First-principles data

We ran r2SCAN+U on NaCoPO4 [Pnma] and found that its magnetic moment per atom is 0.00 Bohr magnetons per atom.

We ran DFT (r2SCAN) on TiMnFeSi [F$\bar{4}$3m, #216] and found that its density is 6.72 g/cm3, its energy relative to the most stable decomposition products is 101 meV atom⁻¹, its cohesive energy E$_c$ is 4.72 eV per atom and its DOS at the Fermi level is 0.73 per eV per atom.